With HISS, we obtain for CO2 phase III a mean electron mass of 0.71 m_e.
Calculations on Hg2Ag3CuSi2S8 in No. 1 (at 1 gigapascals) with AM05 yield a hole mass (harmonic mean over directions) of 0.730 m_e.